First-principles data

NbW₂MoSe₈ in Pmm2, uniaxial strain ε = +3% along [001] / GFN1-xTB (tight binding) / V/N 19.1 Å³/atom
GeSi2O6 in C2, +0.5% biaxial strain in the (010) plane / HSE06@PBE / calculated E_g (direct) 6.450 eV
ZrTa2C3 in P-3m1, +2.4% uniaxial strain along [0001] / r2SCAN meta-GGA (remark: without LO-TO splitting) / highest optical phonon frequency at Γ 644 cm⁻¹
ordered In₀.₂₅Ga₀.₇₅Se in P3m1 / PBE+D3(BJ) / formation energy from the elements -0.52 eV/atom
rutile SnO₂, uniaxially strained by -3% along [001], zero transverse strain / DFT (PBEsol) / calculated E_g (direct) 1.284 eV; vs experiment: unstrained SnO2 (tetragonal, P42/mnm): band gap = 3.6 eV
MoReS₄ in P3̄m1, at p = 0.5 GPa / DFT-LDA / V/N 16.4 Å³/atom
Pt₆CoNiSi₈ in Cm, +2% equibiaxial strain in (001) / DFT (PBEsol) / density of states within about 0.4 eV of the Fermi energy 0.279 states/eV per atom / strain energy per atom 10.41 meV per atom / avg. in-plane stress (+ = tension) 5.832 GPa
Mg₃Cu₅O₈ in Pm / SevenNet-0 (machine-learned potential) (remark: without LO-TO splitting) / highest optical phonon frequency at Γ 510 cm⁻¹